According to DFT-HSE06, orthorhombic Ba5Ga4Te4S7 (#44) has a clamped-ion dielectric permittivity ε(∞) of 5.73, a refractive index of 2.39, an optical birefringence of 0.250, a below-gap reflectance of 0.169 and an electronic dipole polarizability of 86.0 Å³ per formula unit.